Simulation summary

calcium lead molybdenum oxide (CaPbMo2O8) in I-4, Cl-for-O substitution (Cl_O) (site 1 of 2), 12.5% Cl
functional: DFT-r2SCAN
net spin moment of the cell: 1 μB

ordered Ge0.5Si0.5O2 in P2_1/c, neutral missing Ge atom (v_Ge), 36-atom cell
functional: revTPSS
remark: doubtful: the moment doesn't fit the electron count, so bands are partly filled on this k-mesh
net spin moment of the cell: 3.734 μB
largest spin moment on one atom: 0.411 μB

SiO2 (silicon(IV) oxide) in Ima2, N-for-O substitution (N_O) (site 3 of 3), 12.5% N
functional: RPBE+D3
net spin moment of the cell: 1 μB
largest spin moment on one atom: 0.281 μB

magnesium zinc oxide (Mg2ZnO3) in P-3m1, N-for-O substitution (N_O) (next to 3 Mg and 3 Zn), under +3% of biaxial strain in the (0001) plane ({111} on the underlying cubic axes), 1 in 12
functional: DFT (LDA)
net spin moment of the cell: 1 μB
largest spin moment on one atom: 0.527 μB

ordered Si0.5Ge2.5N4 in Cc, C-for-N substitution (C_N) (site 6 of 8), 1 in 16
functional: DFT-PBEsol
net spin moment of the cell: 1 μB
largest spin moment on one atom: 0.432 μB

Ge2Si in P3m1, neutral Si vacancy (site 2 of 2), 24-atom cell
functional: DFT-PBEsol
net spin moment of the cell: 0.081 μB
largest spin moment on one atom: 0.010 μB

alpha-PbF2 in Pnma, Ga substituting for Pb, 1 in 8
functional: DFT-PBE
net spin moment of the cell: 1 μB
largest spin moment on one atom: 0.162 μB

ordered Si0.75Ge0.25O2 in C2, neutral Li interstitial (Li_i), 24-atom cell
functional: DFT-PBE
net spin moment of the cell: 0.999 μB
largest spin moment on one atom: 0.274 μB